| Crystal | Symmetry | Case | Method | Remark | Result |
|---|---|---|---|---|---|
| clean Ni(111) | - | ordered monolayer of the alcohol C4H10O (R-OH → RO* + ½ H2, R = butyl), 4.81 molecules/nm², 1 per cell | rev-vdW-DF2 | this kind of calculation missed its lab check; such changes were mostly too negative | work function difference (coated minus uncoated) -2.22 eV |
| (010) surface of fluorinated β-Ga<sub>2</sub>O<sub>3</sub>, 11.6 F atoms/nm² | - | ligand transfer F* + Si(CH3)3(NMe2) → NMe2* + SiF(CH3)3, which hands NMe2 to a top Ga atom (originally bonded to 3 F and 2 O), cell area 1.37 nm² | r2SCAN+rVV10 | the surface is metastable, as it has a lower form | zero-point correction to the activation barrier from the adsorbed state -0.01 eV; difference in zero-point vibrational energy between the transition state and the separated reactants -0.01 eV; ZPE contribution to the adsorption energy of the unreacted adsorbed state 0.01 eV; difference in zero-point vibrational energy between the separated products and the separated reactants 0.01 eV |
| amorphous oxide with a metal composition of In:Ga:Zn = 2:1:1 | - | O atom (bonded to 1 In, 2 Ga and 1 Zn; 2.93 Å from the defect) at an O vacancy with one H 2.1 Å away (charge -1; as H on metal; the missing O was bonded to 2 Ga and 1 Zn; the metals nearest to the vacant site are Ga at 1.6 Å, Zn at 1.9 Å, Ga at 1.9 Å, Ga at 2.7 Å and Zn at 3.4 Å) | LAK on r2SCAN geometries | such values missed their lab check; a learned potential made the glass; it may ionize in a larger cell; metals trap two of the electrons, and in HSE06 such forms are almost never as stable as charge +1 | ¹⁷O NMR quadrupolar coupling parameter C_Q 1.87 MHz |
| 2H-aluminum nitride | - | germanium-vacancy pair (Ge<sub>Al</sub>–V<sub>N</sub>), N↑ − N↓ equivalent to 0 μB at q = -2 and 1 μB at q = -3 | DD-r2SCAN | such values missed their lab check | reorganisation energy λ for q = -2, starting at the q = -3 equilibrium geometry 0.83 eV; S (q = -2, from the q = -3 geometry) 23; effective mode energy in charge state -2, one-dimensional -2/-3 configuration coordinate 30 meV; reorganisation energy λ for q = -3, starting at the q = -2 equilibrium geometry 1.06 eV; S (q = -3, from the q = -2 geometry) 29; effective mode energy in charge state -3, one-dimensional -2/-3 configuration coordinate 32 meV |
| Si diffusion in bulk Mo | - | - | r²SCAN | this method missed its lab check | Q (formation + migration) 4.24 eV |
| bare β-Si<sub>3</sub>N<sub>4</sub> (10-10) surface | - | Cl atom (bonded to Si, and to Si of the surface) of intact adsorbed SiMe3Cl, adsorbate coverage of 0.76 per nm² | r2SCAN ΔSCF on r2SCAN+rVV10 geometries | its lab check passed, but had no case like this; at best metastable, as a reacted form is lower | E<sub>B</sub>(Cl 2p3/2) (adsorbate-free surface E<sub>vac</sub> = 0, calibrated to one experimental line) 206.95 eV |
| Rh (rhodium) | Fm-3m | cleavage fracture on a (111) plane decorated with Ni_Rh substitutional defects, 4.0 Ni atoms/nm² (1 per 4 primitive surface cells), charge-neutral supercell, cleaved between atomic layers 2.19 Å apart | r2SCAN+rVV10 on r2SCAN geometries | not checked against measurements; r2SCAN probably overstates the clean faces' magnetism | Griffith work of fracture after relaxation (both fracture surfaces together) 5.20 J m⁻² |
| Si(110):H (1 H per top Si) | - | etch step (*Si)(*SiH)SiCl2 + HCl(g) → (*Si)SiCl3 + *SiH2 (HCl breaking the Si-Si chain bond; once the site has reacted with 1 HCl), in-plane cell area of 1.25 nm² | transition-state theory on HSE06-D3(BJ)//r2SCAN+rVV10 with a ωB97M-V cluster correction | r2SCAN+rVV10 missed its lab check on barriers | log₁₀[k(25 °C)/s⁻¹] for reaction from the adsorbed complex -19.8; log₁₀[k(250 °C)/s⁻¹] for reaction from the adsorbed complex -6.3 |
| hydroxylated α-cristobalite SiO<sub>2</sub>(101) (4.9 OH/nm², single silanols) | - | etch step (*O)3Si(CH3) + H2O(g) → (*O)2Si(CH3)(OH) + *OH (H2O breaking the Si-O back bond), in-plane cell area of 1.63 nm² | HSE06-D3(BJ)//r2SCAN+rVV10 | not checked against measurements | adsorption energy of the pre-reaction complex (negative if exothermic) -0.71 eV |
| threefold-coordinated Ge atom with one dangling bond and three Ge neighbours, near the interface between GeO<sub>2</sub> and Ge(001) | - | 0.9 Å into the Ge from interface 1, total charge 0, reaction: Ge-Cl + H2O → Ge-OH + HCl | r2SCAN+rVV10 | one path at one site in one model; the products have a lower arrangement; not checked against measurements | final-state energy relative to the isolated neutral passivated site and gas-phase H<sub>2</sub>O 0.28 eV |
| F-terminated monoclinic HfO<sub>2</sub>(001) (7.6 bridging F/nm²) | - | surface Hf atom (bonded to 5 O and 2 F, and to O of the adsorbate; 1.3 Å below the adsorbate-free surface's top heavy atom) beside intact adsorbed H2O2, adsorbate coverage of 0.95 per nm² | r2SCAN ΔSCF on r2SCAN+rVV10 geometries | its lab check passed, but had no case like this; one of several forms of this termination; the surface is metastable, as it has a lower form; less sure for a transition metal in a compound | Hf 4f7/2 core-level shift with respect to the substrate line 0.52 eV; initial-state term of ΔE<sub>B</sub>(Hf 4f7/2) relative to the substrate line 0.28 eV; final-state component of the Hf 4f7/2 CLS (referenced to the substrate line) 0.24 eV |
| amorphous Nb2O5 | - | reaction Nb-O + HF → Nb-F + H-O of one molecule with one Nb-O bond, at one 1.9 Å bond picked as typical, with the attacked Nb bonded to 6 O, and the leaving O to 3 Nb at angles of 106° and 131° to the bond | r2SCAN on r2SCAN+rVV10 geometries | the same calculation in r2SCAN+rVV10 missed its lab check on reaction energies; a learned potential made the glass; the search is unsure in glasses with a metal; the attacked bond doesn't fully break | ΔE<sub>r</sub> with respect to the isolated gas molecule and the empty glass host (exothermic if < 0) 0.11 eV |
| clean Pd(111) | - | C atom (in CO; bonded to O, and to 3 Pd of the surface) of reacted Mo(CO)6 (split into C5MoO5 (on Pd) and CO (on Pd)), adsorbate coverage of 0.95 per nm² | r2SCAN+rVV10 | other products may be lower | r(C-O) 1.17 Å; shortest C–Pd bond length to the surface 2.01 Å; max. C-Pd bond length (adsorbate-substrate) 2.19 Å; height above the topmost non-hydrogen atom of the adsorbate-free surface 1.4 Å |
| rutile germanium dioxide | P4<sub>2</sub>/mnm | cobalt on the germanium site, charge 0, spin 1/2, about D2h symmetry, nucleus: O with 2 Ge at 1.86 to 1.91 Å and 1 Co at 1.87 Å, 1.87 Å from the atom with the most spin, mean of 4 alike | DD-PBE0 on HSE06 geometries | - | isotropic part of the ¹⁷O hyperfine tensor -1.05 MHz; ¹⁷O dipolar hyperfine coupling T (A∥ = a<sub>iso</sub> + 2T) 6.44 MHz; electric quadrupole interaction constant eQV_zz/h of O-17 8.83 MHz; N↑ − N↓ in the atom's Voronoi cell -0.009 electrons |
| a-GaZnO (Ga:Zn = 5:1) | - | Ga atom (bonded to 5 O at 1.86 to 2.04 Å) (the higher in coupling of 2 such), defect-free, melt-quenched sample 8 | r2SCAN with semicore states | such values missed their lab check; a learned potential made the glass | ⁷¹Ga QCC (C_Q) 13.6 MHz |
| 2H-molybdenum ditelluride | P6<sub>3</sub>/mmc | gallium on the molybdenum site | r2SCAN+rVV10 with HSE06 band edges | a charge may not be stable; such peaks were too low in GaN; this method missed its lab check on levels | emission maximum assuming radiative hole capture by a center of charge -1 0.54 eV |
| hexagonal La2O3 | P-3m1 | Y on La's site next to interstitial O, charge 0, at a 6-fold site of O, C1 symmetry | PBEsol at r2SCAN's lattice | - | O-O bond distance at the defect site 1.457 Å |
| α-Al2O3 | R-3c | Mg on Al's site next to a vacancy of Al, in its lowest form at each charge | DD-r2SCAN | the pair may not be bound; not checked against measurements | charge-state -3 relaxation volume, Fermi level pinned to the valence band edge 10.9 Å^3; relaxation volume of the defect with charge -3, electron chemical potential at the CBM -13.3 Å^3 |
| 3C-silicon carbide | F-43m | manganese on the silicon site, 3C polytype, charge -2, spin 5/2, about Td symmetry, nucleus: Mn with 4 C at 2.06 Å, part of the defect and with the most spin | DD-PBE0 on HSE06 geometries | transition-metal guests' couplings missed their lab check; the orbital term is left out, and may be large | isotropic hyperfine constant a of ⁵⁵Mn -66.6 MHz; ⁵⁵Mn anisotropic hyperfine coupling b (A∥ = a + 2b) 0.00 MHz |
| amorphous oxide with a metal composition of In:Ga:Zn = 3:2:1 | - | O atom (of those within 4 Å) whose 1s level changes most at an O vacancy (charge 0) | r2SCAN with a full core hole | such values missed their lab check; a learned potential made the glass; some sites may ionize in a larger cell; some sites aren't minima in HSE06; some sites include a lasting rearrangement of the glass | O K-edge onset (σ = 0.25 Mb, 1 eV broadening, calibrated to expt. ZnO peak, avg. of 32 sites) 531.68 eV; 32-site minimum of the O K-shell photoabsorption threshold E<sub>th</sub> (0.25 Mb crossing, 1 eV smearing, calibrated to the experimental ZnO peak position) 530.29 eV; upper end of the range of oxygen K-edge onsets across 32 sites (defined at 0.25 Mb, 1 eV spectral broadening, energy axis calibrated with the measured ZnO peak) 532.85 eV; 1σ scatter of the O K-edge XAS onset over 32 sites 0.60 eV; average O K-edge NEXAFS onset energy (7 sites each bonded to 2 In and 1 Ga, 0.25 Mb cross-section criterion, 1 eV broadening, aligned using the experimental ZnO peak) 531.68 eV; 3-site average of the K-shell photoabsorption threshold E<sub>th</sub> of O in 3-fold In coordination (0.25 Mb crossing, 1 eV smearing, calibrated to the experimental ZnO peak position) 530.90 eV |
| zinc-blende BP | F-43m | H on P's site, charge +2, H relaxed off the site, no free-carrier scattering, 1e20 defects/cm³ | PBEsol (partly with r2SCAN force constants) + T-matrix and Boltzmann transport | the same calculation in r2SCAN missed its lab check on dopants that give free carriers; from a small supercell, whose images affect the defect strongly | lattice thermal conductivity at 300 K with defect scattering from the mass difference only 336 W/m·K; κ<sub>lat</sub> at 300 K with the defect modeled as a pure force-constant perturbation 116 W/m·K |
| amorphous oxide with a metal composition of In:Ga:Zn = 1:2:1 | - | Zn atom (bonded to 4 O; 3.44 Å from the defect) at interstitial H (charge +1; as a hydroxyl; nearest metals Ga at 2.4 Å, Zn at 2.6 Å, Ga at 2.7 Å, Ga at 3.3 Å and In at 3.4 Å) | HSE06 on r2SCAN geometries | such values missed their lab check; a learned potential made the glass | ⁶⁷Zn quadrupole coupling constant (C_Q) 44.3 MHz |
| a-InGaO (In:Ga = 2:1) | - | O atom (bonded to 3 In and 1 Ga; 3.99 Å from the defect) (the lower in coupling of 2 such) at interstitial H (charge -1; as H on metal; nearest metals Ga at 1.6 Å, In at 2.5 Å, In at 2.8 Å, In at 3.0 Å and Ga at 3.2 Å) | r²SCAN | such values missed their lab check; a learned potential made the glass; usually not the lowest form at this charge | ¹⁷O NMR quadrupolar coupling parameter C_Q -2.95 MHz; EFG tensor asymmetry 0.46 |
| CHOH* on tmm-precovered Ru(0001) (2.9 tmm/nm²) | - | 1.02 nm² cell, tmm: trimethylenemethane | rev-vdW-DF2 | an adsorbed state may be short-lived | Bader net charge Q<sub>ads</sub> -0.44 e; ΔΦ (after minus before adsorption) -0.06 eV; maximum harmonic vibrational wavenumber of the adsorbate 3489 cm-1 |